Simulation summary

With DFT (r2SCAN), we obtain for an O atom (bonded to 2 In and 2 Zn; 3.53 Å from the defect) at an O vacancy (charge +2; the missing O was bonded to 3 In and 1 Zn; nearest metals Zn at 1.8 Å, In at 2.5 Å, In at 2.7 Å, In at 2.7 Å and Zn at 3.0 Å) in amorphous indium-zinc oxide (1:1 In:Zn) (remark: not checked against measurements; a learned potential made the glass; includes a lasting rearrangement of the glass; without the cell's charged background, about 0.2 eV higher per unit of positive charge; with the core hole its sign may differ) an initial-state O 1s core-level binding energy shift relative to the O average in the defect-free film of 0.17 eV and an initial-state oxygen 1s core-electron binding energy minus that of the same atom without the defect of -0.17 eV.
Calculations on a substitutional Zr atom (ZrAu) in fcc gold with DFT (PBEsol) (remark: this method missed its lab check) yield a formation energy change ΔE_form for a -1.5% hydrostatic change in cell volume of 60 meV, a formation energy change ΔE_form for a +1.5% hydrostatic change in cell volume of -57 meV, a ΔE_f at -2% biaxial strain in the (111) plane of 2 meV, a ΔE_f at +2% biaxial strain in the (111) plane of -84 meV, a change in defect formation energy at -1% strain under uniaxial stress along [100] of -2 meV and a change in defect formation energy at +1% strain under uniaxial stress along [100] of -8 meV.
With rev-vdW-DF2//r2SCAN+rVV10, we obtain for the etch step *RuCl + *Cl → RuCl2(g) (the Ru is an adatom, and takes Cl from the terrace) on RuAl(110) with 6.0 Cl per square nanometre adsorbed on its terrace (1.00 nm² supercell) (remark: not checked against measurements; its electronic state is in doubt; r2SCAN+rVV10's magnetism here may be an artefact; the open-shell product is less sure) a reaction energy with the separated products as the final state of 4.51 eV, a desorption energy of the product molecule of 4.39 eV and a negative of the adsorption energy of the gaseous product in its most stable adsorbed form found of 4.40 eV.
Calculations on an extra Hf atom in amorphous Si3N4 (charge 0, mean over cells) with HSE06 on r2SCAN geometries (remark: not checked against measurements; a learned potential made the glass; the guest binds to a flaw of the glass in some cells; a lower path may be missing) yield an effective migration barrier over 10 Å, measured from the lowest site of 5.81 eV.
Calculations on thermal ALD of Cu on Cu(111) from [Cu(iPr-amd)]2, then HCHO (doses: 10 Pa for 2 s then 100 Pa for 10 s, with 5 s purges, iPr-amd: N,N'-diisopropylacetamidinate) with a mean-field microkinetic model on optB88-vdW//rev-vdW-DF2 (worse than guessing on published processes) (remark: this model missed its lab check; the precursor already loosens a ligand as it lands; the model has no sink for the precursor's carbon, so any that stays limits growth; unlimited, CVD-like growth from an endless supply of gas, with solid C favoured) yield a net Cu loading per cycle at T = 400 °C of 55000 atoms/nm².
Calculations on an O atom (bonded to 2 In and 1 Zn; 2.92 Å from the defect) at interstitial H (charge -1; as a hydroxyl; nearest metals Zn at 2.4 Å, In at 2.5 Å, Zn at 2.6 Å, Zn at 3.0 Å and In at 3.0 Å) in a-InGaZnO (In:Ga:Zn = 2:1:2) with DFT (r2SCAN) (remark: such values missed their lab check; a learned potential made the glass; it may ionize in a larger cell; metals trap two of the electrons, and in HSE06 such forms are almost never as stable as charge +1; includes a lasting rearrangement of the glass) yield an electric quadrupole coupling constant C_Q of the O-17 nucleus of -2.86 MHz and an electric field gradient asymmetry parameter of 0.15.
With DFT (r2SCAN), we obtain for N on Si's site next to Se on Si's site in diamond cubic Si (Fd-3m) (net spin 0 μB at charge +1 and 1 μB at charge 0) (remark: depends on the cell's size; this method missed its lab check) a (+1/0) thermodynamic transition level above the valence band edge of 0.71 eV and a (+1/0) thermodynamic transition level below the conduction band edge of 0.06 eV.
With DD-PBE0 on HSE06 geometries, we obtain for a Ru interstitial (Ru_i) in α-alumina (charge +1, spin 1/2, about Ci symmetry, nucleus: Al with 6 O at 1.84 to 1.97 Å, 3.67 Å from the atom with the most spin, mean of 2 alike) (remark: the sign means little, as η is near 1) a ²⁷Al quadrupolar coupling constant of -2.48 MHz.
With r2SCAN+rVV10, we obtain for the reaction Sr* + 2 F* + TMEDA(g) → Sr vacancy + SrF2(TMEDA)(g) (TMEDA = tetramethylethylenediamine) at a top Sr atom (originally bonded to 7 F) on SrF2(111) (1.29 nm² cell) (remark: not checked against measurements) an overall reaction energy per atom removed of 5.26 eV.
Calculations on an O atom (neighbours Ga at 1.93 Å (which has 5 O), In at 2.16 Å (5 O), In at 2.20 Å (6 O), In at 2.25 Å (5 O); 2.39 Å from the defect) at an O vacancy holding one H (charge +1; as H on metal; the missing O was bonded to 2 In and 2 Ga; nearest metals Ga at 2.0 Å, In at 2.0 Å, In at 2.2 Å, Ga at 2.5 Å and Ga at 3.7 Å) in amorphous indium-gallium oxide (2:1 In:Ga) with DFT (r2SCAN) (remark: such values missed their lab check; a learned potential made the glass) yield an electric quadrupole coupling constant C_Q of the O-17 nucleus of 3.38 MHz and an electric field gradient asymmetry parameter of 0.82.
With LAK on r2SCAN geometries, we obtain for InN (P63mc) with Sn on 1.39% of the In sites (4.5×10²⁰ cm⁻³) (periodic array of neutral dopants, at the undoped r2SCAN lattice, no spin-orbit coupling) (remark: not checked against measurements) an E_F − E_C (rigid-band approximation, undoped host at the same electron concentration) of 1.178 eV and a Fermi-level density of states N(E_F) for the same number of electrons in rigid host bands of 1e+21 per eV per cm³.
Calculations on a Ga atom (bonded to 3 N at 1.88 Å; 2.0 Å from the defect's centre; 6.0 Å into the GaN from the interface at the N face (000-1) of GaN) at interstitial H (charge +1; 5.0 Å into the GaN from the interface at the Ga face (0001) of GaN) in a stack of pseudomorphic Al0.25Ga0.75N on GaN(0001) with r2SCAN ΔSCF on HSE06 geometries (remark: atoms' shifts narrowly missed their lab check; one small model of the interface; the alloy is an ordered stand-in) yield a Ga 2p BE shift (reference: mean line position inside defect-free GaN) of 1.10 eV.
Calculations on antipolar o-HfO2 (Pbca) with 3.12% of cation sites occupied by Ca and 3.12% by W (zero stress, one Hf30CaWO64 special quasirandom structure (SQS)) with DFT-LDA (remark: not checked against measurements) yield an energy above the polar orthorhombic phase (Pca2_1) of -19.8 meV per formula unit.
Calculations on an O atom (bonded to 2 Ga and 1 Zn; 3.58 Å from the defect) at interstitial H (charge -1; as H on metal; nearest metals Ga at 1.7 Å, In at 1.9 Å, Zn at 2.8 Å, Zn at 2.9 Å and Zn at 3.2 Å) in a-InGaZnO (In:Ga:Zn = 1:1:2) with HSE06 on r2SCAN geometries (remark: such values missed their lab check; a learned potential made the glass; usually not the lowest form at this charge) yield an electric quadrupole coupling constant C_Q of the O-17 nucleus of 5.73 MHz.
With DFT (r2SCAN), we obtain for an O atom (bonded to 1 In and 3 Zn; 3.00 Å from the defect) at an O vacancy holding one H (charge +1; as H on metal; the missing O was bonded to 4 Zn; nearest metals Zn at 1.9 Å, Zn at 1.9 Å, Zn at 1.9 Å, Zn at 2.2 Å and Ga at 3.4 Å) in amorphous In-Ga-Zn oxide (In:Ga:Zn = 5:1:6) (remark: not checked against measurements; a learned potential made the glass; without the cell's charged background, about 0.2 eV higher per unit of positive charge; with the core hole its sign may differ) an initial-state O 1s core-level binding energy shift relative to the O average in the defect-free film of 0.12 eV and an initial-state oxygen 1s core-electron binding energy minus that of the same atom without the defect of -0.10 eV.
Calculations on the reaction of the HF2⁻ anion with Zr(OH)3–OZr(OH)3 (model compound for ZrO2) that cleaves the Zr–O linkage in water (pathway with the entering group first bound to the metal, at 1 M etchant with 4 more explicit waters) with LC-ωPBE-D3(BJ)/SMD//B3LYP-D4 (remark: this method missed its lab check; includes the metal's uptake of water; the metal may hold too few waters; forms with a further bridge, which can be much lower, were left out) yield a relative Gibbs energy of the pre-reactive complex (25 °C, separated reactants as zero) of -89.5 kJ/mol, a G(TS1) − G(separated reactants) for Zr–F formation at 25 °C of -57.2 kJ/mol, a ΔG(INT1) at 25 °C relative to separated reactants (scissile bond intact, incoming non-water ligand coordinated to the metal) of -121.2 kJ/mol, a Gibbs energy of the second transition state relative to the separated reactants, Zr–F forms and Zr–O breaks, 25 °C of -92.8 kJ/mol, a G_rel of intermediate 2 after coordination of a new non-water ligand to the metal and before bond cleavage (25 °C, reference: separated reactants) of -154.5 kJ/mol and a Gibbs energy of the third transition state relative to the separated reactants (Zr-O forms and Zr-O breaks, 25 °C) of -96.1 kJ/mol.
Calculations on a lone Hf atom on free-standing trigonal-prismatic (1H) monolayer MoS2 with two O replacing the stacked S pair of one column with RPBE on r2SCAN+rVV10 geometries (remark: the same calculation in r2SCAN+rVV10 missed its lab check; the atom pulls one of the sheet's from its place) yield an E_bind at the most favourable binding site, free-atom reference, positive when bound of 4.38 eV, an E_TS − E_free atom for penetration through the sheet of -0.75 eV, an energy of the lowest-energy site referenced to the adatom on the pristine sheet of -2.44 eV and an energy relative to an adatom on the pristine sheet at the transition state for passing through of 1.19 eV.
With PBE0-D3(BJ)//ωB97X-D3(BJ), we obtain for the gas-phase silylation RhCl3 + Si2Cl6 → Rh(SiCl3)Cl2 + SiCl4 (remark: not checked against measurements; a ground state's spin is unsure) a Δ_rH(298 K) of -166.9 kJ/mol.
Calculations on the aqueous conversion of [Co(C3H2O4)(OH)(H2O)3] (octahedral, singlet, ligand bound by 2 carboxyl O) to [Co(C3H2O4)(OH)(H2O)4] (octahedral, singlet, ligand bound by 1 carboxyl O) (balanced by liquid water; ligand, in any protonation state: malonate) with ωB97M-V/SMD//B3LYP-D4 with no outer waters (remark: not checked against measurements) yield a standard Gibbs energy difference (products − reactants) at 25 °C of 32.6 kJ/mol.
With r2SCAN+rVV10, we obtain for a single Cl adatom on bare MgO(100) (remark: this method missed its lab check on barriers) a ΔE_hop, easy direction of 0.324 eV.
With DFT (r2SCAN), we obtain for an In atom (bonded to 6 O; 3.88 Å from the defect) at an O vacancy (charge +2; the missing O was bonded to 1 In and 2 Ga; nearest metals In at 2.3 Å, Ga at 2.3 Å, Ga at 2.4 Å, In at 2.9 Å and In at 3.4 Å) in amorphous In-Ga-Zn oxide (In:Ga:Zn = 3:2:1) (remark: not checked against measurements; a learned potential made the glass; includes a lasting rearrangement of the glass; without the cell's charged background, about 0.2 eV higher per unit of positive charge; with the core hole its sign may differ) an initial-state In 1s core-level binding energy shift relative to the In average in the defect-free film of 0.13 eV and an initial-state indium 1s core-electron binding energy minus that of the same atom without the defect of -0.04 eV.
Calculations on the band of the umbrella of CH3 bonded to O (3 modes per cell) at the reacting site before the step O-H* + O-Hf(OMe)3* → (O)2Hf(OMe)2* + MeOH (earlier: Hf(OMe)4 monomer binds at O-H and loses OMe as MeOH) on a-SiO2 (4.1 OH/nm²) (1.5 nm² surface cell) with rev-vdW-DF2 (remark: not checked against measurements; one small patch, and a learned potential made the glass) yield a per-cell infrared absorption intensity for light polarized normal to the surface of 1.3 km/mol.
Calculations on the exchange reaction Nb(CH3)Cl4(g) + Al(CH3)3(g) → Nb(CH3)2Cl3(g) + Al(CH3)2Cl(g) with PBE0-D3(BJ)//ωB97X-D3(BJ) (remark: not checked against measurements) yield a Δ_rH(298 K) of -40.8 kJ/mol.
With hybrid DFT (HSE06), we obtain for Cd substituting for Si (CdSi) in 4H-silicon carbide (4H, charge state +1, S = 3/2, hexagonal Si site, approximately C_3v symmetry) a total spin population on the C atoms of 2.65 electrons, a total spin population on the Cd atoms of 0.23 electrons and a total spin population on the Si atoms of 0.13 electrons.